Ti2CoAl3 (P4mm), external pressure of 2.5 GPa; WC; D(E) averaged from about 0.2 eV below to about 0.2 eV above EF: 0.798 states/eV per atom
YbPdBi (F-43m); PBEsol; D(E) averaged from about 0.2 eV below to about 0.2 eV above EF: 2.206 states/eV per atom; avg. Fermi velocity vF: 1.178 10⁵ m/s
FeSe (iron monoselenide) (P63/mmc); LDA; D(E) averaged from about 0.2 eV below to about 0.2 eV above EF: 1.192 states/eV per atom; avg. Fermi velocity vF: 2.504 10⁵ m/s; spin polarization P close to the Fermi level: -41.39 %; largest single-site spin moment (m_max): 1.760 μB
PbSi2C2Sn (Imm2); r2SCAN; D(E) averaged from about 0.2 eV below to about 0.2 eV above EF: 0.266 states/eV per atom
Al2Ir (P4/mmm); vdW-DF-C09; D(E) averaged from about 0.2 eV below to about 0.2 eV above EF: 0.315 states/eV per atom
RuIrGeSi (P4mm), (001) in-plane biaxial strain of +0.5%; PBE; D(E) averaged from about 0.2 eV below to about 0.2 eV above EF: 0.539 states/eV per atom; avg. Fermi velocity vF: 4.419 10⁵ m/s; strain energy per atom: 0.854 meV per atom; ⟨σ∥⟩ (tension positive): 1.454 GPa
TiPS3 (R-3), fixed TiPSe3 cell; r2SCAN; D(E) averaged from about 0.2 eV below to about 0.2 eV above EF: 0.377 states/eV per atom; spin polarization P close to the Fermi level: -8.06 %; largest single-site spin moment (m_max): 0.987 μB
B2 MgAg (Pm-3m); r2SCAN; D(E) averaged from about 0.2 eV below to about 0.2 eV above EF: 0.269 states/eV per atom; avg. Fermi velocity vF: 13.27 10⁵ m/s; melting temperature: 1065 K; vs experiment: melting point = 820 °C